LaY4Au5 in P4/mmm / PET-OMat-S (machine-learned potential) / compression modulus: 78 GPa
KCNSe in P2_1/c, (010)-oriented surface, d_slab = 11.2 Å / DFT-LDA (remark: doubtful: it includes the strain energy of another functional's geometry) / surface energy: 0.2 J m⁻²
Hf5Fe4Ga in P4/mmm / DFT (PBEsol) / mean atomic volume: 15 Å³/atom
Fe2P2O7 in P2_1/c, (010)-oriented surface, d_slab = 14.7 Å / r2SCAN meta-GGA / valence band maximum below the vacuum level: 4.2 eV
Co5Ni in P-62m / DFT (PBEsol) / magnetic moment per atom: 1.4 μB per atom
L12 FePd3, substitutional In on the Pd site (In_Pd), 1 of 24 replaced / r2SCAN meta-GGA / energy of substitution: -0.6 eV
HfTiCu in P4/nmm / PET-MAD-S 1.6 (machine-learned potential) / lowest q = 0 optical phonon frequency ν_opt (minus sign if imaginary): 82.99 1/cm
In3Ga2As3Sb2 in Imm2, (100)-oriented surface, d_slab = 4.3 Å / HSE06 hybrid DFT / valence band maximum below the vacuum level: 5.1 eV
filled skutterudite LaRu4As12 in Im-3, substitutional Pb on the As site (Pb_As), 1 of 24 replaced / DFT (PBEsol) / energy of substitution: 1.8 eV
Cd3Zn2S5 in Imm2, (100)-oriented surface, d_slab = 4.0 Å / DFT (PBEsol) / electron affinity (EA): 3.7 eV
ZrTaC2 in P4/nmm, (100)-oriented surface, d_slab = 9.6 Å / HSE06 hybrid DFT (remark: doubtful) / density of states N(E) averaged over approximately E_F ± 0.2 eV: 0.322 states/eV per atom
La6SiGe2Se3 in C2/m, neutral Si-on-Ge antisite (Si_Ge), 36-atom supercell, referenced to the pure elements / HSE06 hybrid DFT (remark: doubtful: it includes the strain energy of another functional's geometry) / formation enthalpy: 0.5 eV
Ti2SiGe3 in C222, neutral Ge-on-Si antisite (Ge_Si), 36-atom supercell, referenced to the pure elements / r²SCAN+rVV10 (remark: doubtful: it includes the strain energy of another functional's geometry) / formation enthalpy: 0.1 eV
Y2CdGe2 in P4/mbm, Sn substituting for Ge, 1 in 12 / PET-MAD-S 1.6 (machine-learned potential) / energy of substitution: 0.6 eV
Gd6BiO12 in R-3, neutral interstitial O (O_i), 38-atom supercell, referenced to the pure elements / SevenNet-l3i5 (machine-learned potential) / formation enthalpy: 0.9 eV
LaYCo2 in Amm2, (010)-oriented surface, d_slab = 10.0 Å / DFT (PBEsol) / WF: 3.2 eV